With r2SCAN, we obtain for the Co5GeSi4 (110) surface in P4/m, no. 83 (film 9.1 angstroms in thickness) a work function of 4.6 eV.

Calculations on a slab cut parallel to the (001) plane of Ba4PtP (roughly 10 angstroms thick, using the ordered phase's crystallographic axes, outermost platinum atoms replaced by palladium) with r2SCAN yield a work function of 2.3 eV.